{"compound": "Fm-3m TaC(100) on P-3m1 ZrSe2(0001)", "method": "r2SCAN+rVV10", "remark": "this method failed a lab check: work of separation", "work of separation per unit area [J m-2]": 0.941}